GGA-PBEsol run on CsPbClI2 in Pmmm finished: E_f = -1.3 eV atom⁻¹
SCAN run on ordered Sn0.5Ge0.5O in P4/nmm, +3% biaxial strain in the (001) plane, other dimensions held finished: calculated band gap Eg = 1.3 eV
GGA-PBE run on ZrNbN2 in P-6m2 (remark: doubtful) finished: E_f = -1.4 eV atom⁻¹
WC run on CdBiS2Cl, two-dimensional crystal finished: directional harmonic mean hole mass ⟨1/mh*⟩⁻¹ = 0.433 m₀
GGA-PBE run on Hf2WVO8 in C2/m, -1% biaxial strain in the (001) plane finished: atomic volume = 12 Å³/atom
optB88-vdW run on Ni2H in R-3m finished: electronic DOS in a window of about ±0.2 eV centered on the Fermi energy = 1.153 states/eV per atom, average Fermi velocity = 2.103 10⁵ m/s, spin polarization around the Fermi energy = -53.37 %, maximum local spin moment = 0.222 μ_B
r²SCAN run on ordered Mg0.5Zn0.5O in P3m1, +3% uniaxial strain along [11-20] (remark: without LO-TO splitting) finished: top zone-centre optical mode = 538 cm^-1
PBE0 run on beta-germanium monotelluride (remark: doubtful: the step to a band edge, which was taken from another method's bands, may not hold here) finished: calculated direct band gap = 1.012 eV
GGA-PBEsol run on ordered Hf0.5Ti0.5N in P3m1, -0.5% uniaxial strain along [1-100] finished: electronic DOS in a window of about ±0.4 eV centered on the Fermi energy = 0.346 states/eV per atom, strain energy per atom = 0.380 meV atom⁻¹, uniaxial stress (tension positive) = -2.114 GPa
GGA-PBEsol run on GeSiO4 in C2221, -0.5% biaxial strain in the (010) plane finished: calculated direct band gap = 4.330 eV
GGA-PBEsol run on ordered HgBr0.5I0.5 in I4mm, +1% biaxial strain in the (110) plane finished: directional harmonic mean hole mass ⟨1/mh*⟩⁻¹ = 0.628 m₀, strain energy per atom = 1.339 meV atom⁻¹, average in-plane stress (tensile positive) = 0.664 GPa
PBE+D3 run on ordered HgS0.5Se0.5 in R3m (remark: doubtful) finished: Debye temperature ΘD from the average sound velocity = 113.6 K
PET-OMat-S (machine-learned potential) run on WMo2N3 in P63/mmc, -2.4% biaxial strain in the (0001) plane finished: strain energy per atom = 25.40 meV atom⁻¹, average in-plane stress (tensile positive) = -17.50 GPa
GGA-PBEsol run on MgNiTi4O8 in F-43m (remark: doubtful) finished: electronic DOS in a window of about ±0.4 eV centered on the Fermi energy = 0.551 states/eV per atom
GGA-PBEsol run on ordered GaP0.4As0.6 in R3m, on the lattice of In5P2As3 finished: avg. NN distance rNN = 2.571 Å, mean bond length between the Ga site and its 4 nearest neighbours = 2.599 Å
MACE-MPA-0+D3(BJ) (machine-learned potential) run on BiSbS3 in R3m, +1.5% uniaxial strain along [1-100] finished: atomic volume = 25 Å³/atom